First-principles data

r2SCAN+D4 gives Nb3Se4 (space group P6_3/m) a density of 6.48 g/cm³, an energy above competing phases of -41 meV/atom and a states at Fermi level of 0.45 per eV per atom.
r2SCAN+D4, with independent particles gives SbTe2 (space group P-3m1) a film's extinction coefficient k at 365 nm of 4.09 and a film's refractive index n at 365 nm of 2.23.
the Boltzmann equation for a metal (r2SCAN, scaled by Ziman's formula, with PBEsol's spin-orbit correction) gives Sn2PdCa (space group Cmcm) a phonon-limited resistivity at 77 K by Ziman's formula in r2SCAN, with any correction for spin-orbit coupling of 4.28 μΩ cm.
HSE gives MgZn4Te5 (space group P3m1) a computed band gap of 2.29 eV.
HSE predicts that MoAs14O24 (space group P1) has a computed least direct gap of 4.49 eV, a density of 3.34 g/cm³ and an energy above competing phases of 72 meV/atom.
HSE predicts that SnMgTl2S4 (space group I-42m) has a computed least direct gap of 1.45 eV and a computed band gap with spin-orbit coupling of 1.24 eV.
r²SCAN predicts that GaZnBa (space group P-6m2) (remark: the magnetic order is undecided) has a net magnetic moment of 0.07 μB/atom.
HSE predicts that Sc2GeSe (space group R-3m) (remark: without scattering by electrons; metallic, and in good metals electrons carry most of the heat; the lattice part leaves out scattering by electrons, so may be too high) has an electronic thermal conductivity by Wiedemann Franz at 300 K (r2SCAN) of 29.00 W/(m K), a lattice thermal conductivity along a at 300 K by the Boltzmann equation in HSE06 of 12.86 W/(m K), a lattice thermal conductivity along b at 300 K by the Boltzmann equation in HSE06 of 12.86 W/(m K), a lattice thermal conductivity along c at 300 K by the Boltzmann equation in HSE06 of 12.11 W/(m K), a mean lattice thermal conductivity with one isotope of each element at 300 K by the Boltzmann equation in HSE06 of 13.63 W/(m K) and a lattice thermal conductivity in its best direction at 300 K by the Boltzmann equation in HSE06 of 12.86 W/(m K).
r²SCAN predicts that the (111) surface of HfRh3B (space group Pm-3m) has a work function of 5.04 eV.
r²SCAN predicts that Ru5Zr4Y (space group P4/mmm) has a formation energy of -0.66 eV/atom.
Boltzmann equation in the hybrid HSE06 gives GaZnAsS (space group R3m) a share of the lattice thermal conductivity that is tunnelling between modes at 300 K by the Boltzmann equation in HSE06 of 0.52 %, a ratio of the best direction's lattice thermal conductivity to the worst's at 300 K by the Boltzmann equation in HSE06 of 1.02, a lattice thermal conductivity in its worst direction at 300 K by the Boltzmann equation in HSE06 of 19.70 W/(m K), a mean width of the phonons, as a share of their frequency, at 300 K by the Boltzmann equation in HSE06 of 1.41 % and a mean lattice thermal conductivity in HSE06 at 300 K of 20.01 W/(m K).
r2SCAN+rVV10 predicts that ordered CdSe0.2S0.8 (space group I-4) has a net magnetic moment of 0.00 μB/atom.
r2SCAN+rVV10 predicts that PtTeI2 (space group P2_1/m) has a shear modulus of 15 GPa and a Young's modulus of 39 GPa.
r2SCAN0 gives LuLF (space group I4_1/a) (remark: without LO-TO splitting) a highest zone-center phonon frequency of 495 cm-1.
r2SCAN+U+rVV10 gives Co4Cu3BiO12 (space group Im-3) a density of 7.56 g/cm³ and an energy above competing phases of 46 meV/atom.
vdW-DF3-opt2 gives ZnCa2 (space group I4/mmm) a net magnetic moment of 0.00 μB/atom.